Q: What does PBEsol give for the band of the rock of CH3 bonded to Si (mixed with the wag of SiH2 bonded to C and Ge; 2 modes per cell) at the reacting site after the step SiH3CH3(g) → SiH2CH3* + H* (at neighbouring atoms of two dimers in one row (bare Ge and bare Ge)) on pristine Si(001)(2×1) (A_cell = 2.4 nm²) (remark: the product may have lower forms)?
A: The harmonic wavenumber (intensity-weighted mean) is 814 cm-1.